formula & symmetry & case & theory & remark & result & experiment \\
\hline
Li$_{2}$NaSi & I4/mmm & - & PET-MAD-S 1.6 (machine-learned potential) & - & average volume per atom 17.1 Å³/atom & - \\
TaN & I4$_{1}$md & - & SCAN & - & electron effective mass m* 0.46 m₀ & - \\
Ba$_{2}$TaSnO$_{6}$ & P4/mmm & - & r²SCAN & - & a 4.157 Å; lattice constant c 8.418 Å; crystallographic density D$_{x}$ 7.650 g/cm^3; mean NN distance 2.215 Å; avg. distance from Ba to its 12 NNs 2.954 Å & - \\
CrMoN$_{2}$ & P$\bar{3}$m1 & - & GGA-PBEsol & doubtful & DOS within ~0.4 eV of E$_{F}$ 0.679 states/eV per atom & - \\
WTe$_{2}$ & - & two-dimensional (2D) nanosheet, parallel bilayer, Te-on-Te stacking & rev-vdW-DF2 & - & a 3.532 Å; mean NN distance 2.735 Å; z$_{max}$ − z$_{min}$ of the atomic positions 11.47 Å; centre-to-centre interlayer spacing 7.826 Å & - \\
Ti$_{2}$TaVMo$_{2}$ & Imm2 & superlattice, 1/1 stacking & WC & - & DOS within ~0.4 eV of E$_{F}$ 0.874 states/eV per atom & - \\
PdPtGe$_{2}$ & Pmc2$_{1}$ & superlattice, 1/1 stacking & MACE-MPA-0 (machine-learned potential) & - & E$_{f}$ -0.48 eV/atom & - \\
TaAlAg$_{2}$ & Pccm & superlattice, 2/2 stacking & SCAN & - & computed energy gap 0.00 eV & - \\
γ-TiAl & P4/mmm & 1 + 1 superlattice & GGA-PBEsol & - & computed energy gap 0.00 eV & TiAl (phase not stated): band gap 0 eV (metallic, no gap) \\
BiSbSTe$_{2}$ & - & two-dimensional (2D) nanosheet, bilayer, one layer rotated by 180°, Te directly above Te & HSE06@PBE & - & computed energy gap 1.00 eV & - \\
Gd$_{2}$LaYO$_{6}$ & P3m1 & superlattice, 2/2 stacking & GGA-PBEsol & - & E$_{f}$ -3.56 eV/atom & - \\
Pd2Ni2SeSTe2 & No. 156 & periodic 1/1 multilayer & SevenNet-0 (machine-learned potential) & doubtful: it relaxed to a cell whose proportions differ from the given one's by over 8% & average volume per atom 18.4 Å³/atom & - \\